Calculated properties

Hf0.5Zr0.5O2 in the tetragonal P42/nmc phase with 3.12% anion-site N substitution and compensating vacancies on 1.56% of the O sites, clamped to the polar phase's (001) plane at -2% biaxial strain, in its own lowest orientation, one quasi-random Hf16Zr16O61N2 cell / r2SCAN+rVV10 (remark: the tetragonal cell is distorted, and is tetragonal only on average) / average transverse effective charge Z*T of Hf 5.28 e / average transverse effective charge Z*T of Zr 5.38 e / average transverse effective charge Z*T of O -2.69 e / average transverse effective charge Z*T of N -3.30 e
4H-SiC (P63mc), Si on C's site next to Ti on Si's site, 4H polytype, charge +3, spin 1/2, on the quasi-cubic site of C and the quasi-cubic site of Si, about Cs symmetry, nucleus: C with 4 Si at 1.87 to 1.90 Å, 3.74 Å from the atom with the most spin, mean of 2 alike / PBEsol on HSE06 geometries (remark: the ground state is unsure) / ¹³C isotropic hyperfine parameter a_iso 4.04 MHz / ¹³C anisotropic hyperfine parameter b (A∥ = a + 2b) 1.74 MHz / N↑ − N↓ in the atom's Voronoi cell 0.014 electrons
amorphous GaZnO_x (Ga/Zn = 1/5), O atom (bonded to 4 Zn; 2.92 Å from the defect) (the higher in coupling of 2 such) at an O vacancy holding one H (charge +1; as H on metal; the missing O was bonded to 5 Zn; nearest metals Zn at 1.9 Å, Zn at 2.3 Å, Zn at 2.3 Å, Zn at 2.4 Å and Zn at 2.7 Å) / LAK on r2SCAN geometries (remark: such values missed their lab check; a learned potential made the glass) / C_Q(¹⁷O) -2.88 MHz
amorphous InZnO_x (In/Zn = 2/1), O vacancy with one H 3.1 Å away (charge 0; as H on metal; the missing O was bonded to 3 In and 1 Zn; the metals nearest to the vacant site are In at 1.8 Å, In at 2.2 Å, In at 2.2 Å, In at 3.4 Å and In at 3.5 Å) / LAK on r2SCAN geometries (remark: not checked against measurements; a learned potential made the glass; the structure isn't a minimum in HSE06; this form is never the stable one in HSE06) / In, Ga and H hyperfine-induced ESR width (SD of the full spectrum about its centre) 161.4 mT / square root of the second central moment of the full EPR spectrum due to In, Ga and H hyperfine interactions without the nucleus contributing most 97.6 mT / PR_spin (fraction of cell, ≈170 atoms) 0.070
elementary step SiH3CH3* → SiH2CH3* + H* on the Si termination of NiSi2(111) at 9.5 nm⁻² Cl precoverage, 1.15 nm² cell / RPBE//rev-vdW-DF2 (remark: the surface itself rearranges; the layer rearranges into a higher form than its reference, and a lower one may exist) / reverse reaction barrier with respect to separately adsorbed products 1.00 eV / ETS − E(gas-phase reactant) 2.78 eV
a single Cr adatom at an A step (with a square microfacet) of Co(0001) / transition-state theory on r2SCAN+rVV10 with RPBE's prefactor (remark: this method missed its lab check on barriers; functionals disagree on its spin; only a scale, as the barrier is under 3 kT) / single-path rate of terrace migration by hopping at 100 °C 1.1e+11 s⁻¹ / single-path rate of terrace migration by hopping at 250 °C 2.5e+11 s⁻¹ / single-path rate of terrace migration by hopping at 400 °C 3.9e+11 s⁻¹
AlF2* → AlF* + F* on Al/Ru-terminated RuAl(110) / rev-vdW-DF2 (remark: this method puts whole depositions too far uphill) / reaction energy for separately adsorbed reactants and products 0.42 eV
α-cristobalite SiO2(101) surface with 4.9 single silanol groups per nm², surface O atom (bonded to H and Si, and to Ga of the adsorbate; donating an H bond to O; 0.1 Å below the adsorbate-free surface's top heavy atom) beside the adsorbed product of the step O-GaMe2* + O3 → O-GaMe(OOOMe)* (earlier: GaMe3 binds at O-H and loses Me as CH4), coverage 0.61 per nm² / HSE06 ΔSCF on r2SCAN+rVV10 geometries (remark: its lab check passed, but had no case like this; the product may have lower forms) / O 1s core ionization energy (relative to the vacuum level of the surface with no adsorbate, calibrated using one experimental peak) 539.44 eV / ΔBE(O 1s) vs. the substrate peak 1.49 eV
zinc-blende GaAs (F-43m), vacancy of Ga next to interstitial H, in its lowest form at each charge / DD-r2SCAN / relaxation volume of the defect with charge -2, electron chemical potential at the VBM -7.6 Å³ / trace of the relaxation volume tensor for q = -2, EF at the CBM -43.9 Å³ / slope of defect formation energy vs. (001) biaxial tensile strain, charge state -2, Fermi level at VBM 41 meV/% / strain derivative of the defect formation energy for uniaxial stress along [110] (tensile strain positive), charge state -2, EF at the VBM, minimum over defect orientations 13 meV/% / max. dE_f/dε over orientations (uniaxial stress ∥ [110], tensile ε > 0, q = -2, EF = E_VBM) 27 meV/%
In_Hf point defect close to the interface of amorphous HfO2 on amorphous InGaZnO4, 2.1 Å into the amorphous HfO2 from interface 1, at a site bonded to 7 O / HISS (remark: one site in one model; a metastable level in HSE06; the same calculation in HSE06 missed its lab check) / (0/-1) charge transition level above the VBM of amorphous InGaZnO4 1.74 eV
gaseous PH2(hmds)⁺, doublet, cation of: (bis(trimethylsilyl)amino)phosphine / ωB97X-D3(BJ) / P–H distance (center to ligand) 1.406 Å / P-N internuclear distance 1.614 Å / hydrogen–phosphorus–hydrogen angle 105 degrees / bond angle ∠(H–P–N) 110 degrees
β-ZrF4(100), reaction Zr* + 4 F* + 2 Hacnac(g) → Zr vacancy + ZrF2(acnac)2(g) + 2 HF(g) (acnac = 4-iminopent-2-en-2-olate) at a top Zr atom (originally bonded to 6 F), 1.54 nm² cell / HSE06-D3(BJ)//r2SCAN+rVV10 (remark: r2SCAN+rVV10 missed its lab check on which materials etch) / energy of the overall reaction per atom removed 3.00 eV
zircon-type hafnium(IV) silicate, Ti_Hf-V_Si complex, charge -1, spin 1/2, about C2v symmetry, nucleus: Ti with 6 O at 1.75 to 2.37 Å, part of the defect, 3.43 Å from the atom with the most spin / r2SCAN on HSE06 geometries (remark: not checked against measurements) / CQ(⁴⁷Ti) -21.6 MHz
regular Si–O bond in the interfacial region of Si4O5N2 on Si(001), 1.4 Å into the amorphous Si4O5N2 from interface 1, total charge 0, reaction: among the atoms of Si-O + H2O, a step that breaks O-H and forms Si-O and O-H / RPBE (remark: one path at one site in one model; not checked against measurements) / energy of the final state relative to the initial state 1.34 eV
hydroxylated m-HfO2(-111) with terminal and bridging OH coverages of 2.3 and 2.3 nm⁻², surface Hf atom (bonded to 6 O, and to Cl of the adsorbate; 1.8 Å below the adsorbate-free surface's top heavy atom) beside the adsorbed product of the step O-H* + VOCl3 → O-VOCl2* + HCl, coverage 0.76 per nm² / HSE06 ΔSCF on r2SCAN+rVV10 geometries (remark: its lab check passed, but had no case like this; its calibration, in a metal, may not carry over; the product may have lower forms; less sure for a transition metal in a compound) / Hf 4f7/2 core ionization energy (relative to the vacuum level of the surface with no adsorbate, calibrated using one experimental peak) 21.41 eV
SiO2/Si3N4 stack, O atom (bonded to 1 Si at 1.62 Å and 1 As at 1.90 Å with an angle of 119°; bonded to the added As; 0.8 Å into the amorphous Si3N4 from the interface) at a Si dangling bond (backed by two N and one O) with As in place of the Si (charge -2; at the interface) in a stack / r2SCAN ΔSCF on HSE06 geometries (remark: atoms' shifts narrowly missed their lab check; one small model of the interface; includes this model's interface dipole) / EB − ⟨EB⟩ for O 1s (average taken inside the amorphous SiO2 without the defect) -3.20 eV
Si–H bond-breaking reaction of Si(SiH3)3–H, a cluster model for Si, with F⁻(aq), no further explicit waters, etchant at 1 mol/L, associative path / DLPNO-CCSD(T)/CBS//B3LYP-D4 plus ωB97M-V/SMD solvation (remark: this method missed its lab check; the change with temperature is unreliable; rough, as its top isn't a saddle; with so few waters the barrier may be far off) / log10 of the Eyring rate constant per bond (s⁻¹) at 80 °C and 1 M etchant -0.8
amorphous InZnO_x (In/Zn = 1/2), O atom (bonded to 2 In and 2 Zn at 1.96 to 2.18 Å), defect-free, quenched sample 6 / r2SCAN with semicore states (remark: such values missed their lab check; a learned potential made the glass) / C_Q(¹⁷O) -1.36 MHz
gaseous GaC9F6H16NO2 in the saturated vapor over solid Ga2(C7H10F6NO2)2(Me)4 (C7H10F6NO2 has SMILES COCCNCC([O-])(C(F)(F)F)C(F)(F)F), molecular crystal, space group P21/c, 2 formula units per primitive cell, hypothetical packing copied from the In analogue / r2SCAN+rVV10//rev-vdW-DF2 (remark: the same calculation in rev-vdW-DF2 missed its lab check on differences between like compounds; melting and decomposition are ignored; the molecule's bonds changed as the crystal relaxed, so its structure may be wrong; the molecule's bonding changes as it leaves the crystal) / mole fraction in the saturated vapor at a total pressure of 1 Torr 1
single H trapped at an O vacancy in amorphous In–La–O with an In:La cation ratio of 5:1, mean over sites / DFT-HSE06 (remark: a learned potential made the glass; not checked against measurements) / reaction energy of H2 gas with the vacancy to fill it, per H atom, charge 0 empty and +1 filled, Fermi level at the conduction band edge (CBM), negative if favorable -0.26 eV / reaction energy of H2 gas with the vacancy to fill it, per H atom, charge +2 empty and +1 filled, Fermi level at the conduction band edge (CBM), negative if favorable -0.19 eV
iridium (No. 225), brittle cleavage on a (111) plane containing an interstitial hydrogen layer, 7.82 H per nm² or 1 per 2 primitive cells of the plane, neutral cell, cut between atomic planes 2.22 Å apart, with H on the relaxed surface after cleaving / DFT-r2SCAN / QTAIM atomic charge q(H) -0.05 e / closest H-Ir contact 1.585 Å / height of hydrogen relative to the outermost substrate atom 1.58 Å
bare anatase-phase TiO2 (101) substrate, F atom (bonded to Ti of the surface; F-surface Ti 1.81 Å) of reacted NF3 (split into NO (with O from the slab, with no bond to the surface) and 3 × F (on Ti)), coverage 0.86 per nm² / PBEsol ΔSCF on r2SCAN+rVV10 geometries (remark: its lab check passed, but had no case like this; other products may be lower) / F 1s core ionization energy (relative to the vacuum level of the surface with no adsorbate, calibrated using one experimental peak) 689.47 eV
aluminium antimonide (No. 216), in shear on (111) along [11-2], other stresses relaxed / DFT-r2SCAN / ΔV/V0 at shear strain γ = 21% -1.3 % / ΔV/V0 at shear strain γ = 24.5% -1.9 % / ΔV/V0 at shear strain γ = 28% -2.6 % / ΔV/V0 at shear strain γ = 31.5% -3.5 % / ΔV/V0 at shear strain γ = 35% -4.4 % / ΔV/V0 at shear strain γ = 38.5% -5.5 %
bare (010)-oriented β-Ga2O3 surface, surface O atom (bonded to 2 Ga, and to Si of the adsorbate; level with the adsorbate-free surface's top heavy atom) beside reacted SiH4 (split into SiH3 (on O) and H (on Ga)), coverage 0.73 per nm² / PBEsol ΔSCF on r2SCAN+rVV10 geometries (remark: its lab check passed, but had no case like this; the surface is metastable, as it has a lower form; other products may be lower) / O 1s core ionization energy (relative to the vacuum level of the surface with no adsorbate, calibrated using one experimental peak) 537.42 eV / ΔBE(O 1s) vs. the substrate peak 1.00 eV
(0001)-oriented AlN with OH (θ = 0.75) and H2O (θ = 0.25) on separate top Al atoms, after Br-for-OH substitution at an areal density of 9.0 × 10¹⁴ cm⁻², 1.00 nm² cell / rev-vdW-DF2//r2SCAN+rVV10 (remark: a rebuilt layer, which a real surface needn't reach; the polar slab has an unscreened field; the starting surface has a lower form) / vacuum level shift relative to the unmodified surface, referenced to the electrostatic potential deep in the slab 1.76 eV
Sb on Si's site near the interface of SiO2 on Si(001) (model 3), 1.2 Å into the amorphous SiO2 from interface 2, at a site bonded to 4 O, Fermi level at the VBM of Si, against rhombohedral Sb and Si / HISS (remark: one site in one model; includes a wider rearrangement of the stack; not checked against measurements) / formation energy of the defect with charge q = -1 6.72 eV
wurtzite ZnO (P63mc), Ag on Zn's site next to interstitial Li, charge +1, spin 1/2, about Cs symmetry, nucleus: Ag with 4 O at 2.03 to 2.38 Å and 1 Li at 2.60 Å, part of the defect and with the most spin / r2SCAN on HSE06 geometries / N↑ − N↓ in the atom's Voronoi cell 0.325 electrons
amorphous Ta2O5 with 4.7 OH per nm², etch step *Ta + *OH + HCl(g) → *Ta-Cl + H2O(g) (HCl turning OH into H2O), 1.27 nm² cell / r2SCAN+rVV10 (remark: one patch of a glass that a learned potential made; the saddle covers only a later part of the step; the surface is metastable, as it has a lower form) / Bader atomic charge of the reacting oxygen atom in the transition-state structure -1.22 e / Bader atomic charge of the reacting chlorine atom in the transition-state structure -0.72 e / Bader atomic charge of the reacting hydrogen atom in the transition-state structure 0.62 e
InAlP2 (P-4m2) with Cd on 6.25% of the In sites (6.8×10²⁰ cm⁻³), ordered alloy, periodic array of neutral dopants, at the undoped r2SCAN lattice, no spin-orbit coupling / DFT-r2SCAN (remark: not checked against measurements) / Fermi level position below the valence band maximum 0.197 eV / E_CBM − EF 2.088 eV
HO2⁻ oxidation of the Si–C bond of the low-k organosilicate model cluster Si(OSiH3)(OH)2–CH3 in water, 3 further explicit waters, etchant at 1 mol/L, multistep oxidation / ωB97M-V/SMD//B3LYP-D4 (remark: this method missed its lab check) / ΔGRC relative to isolated reactants (T = 25 °C) -11.0 kJ/mol / Gibbs free energy of the first transition state (Si-O bond formation) relative to the separated reactants at 25 °C 35.5 kJ/mol / G(adduct intermediate) − G(separated reactants) at 25 °C 10.4 kJ/mol / ΔGPC relative to isolated reactants (T = 25 °C) -335.0 kJ/mol
decomposition of Al(CH3)2Cl* to Al(CH3)2* + Cl* over Al/Ir-terminated IrAl(110) in the presence of preadsorbed atomic fluorine (9.8 atoms/nm²), 1.02 nm² cell / optB88-vdW//rev-vdW-DF2 (remark: the same calculation in rev-vdW-DF2 missed its lab check on clean surfaces' barriers; the layer has a lower arrangement that the search missed; the saddle has no imaginary mode on a rigid slab; the surface itself rearranges; the layer rearranges into a higher form than its reference, and a lower one may exist; the search may have missed a lower arrangement of the layer; may include a further rebuilding of the surface) / ETS − E(gas-phase reactant) -2.39 eV
gas-phase dissociative electron attachment e⁻ + InF3(NHMe2) → InF2(NHMe2)⁻ + F / CCSD(T)//ωB97X-D3(BJ) (remark: not checked against measurements) / Eth (thermochemical, 0 K) 2.51 eV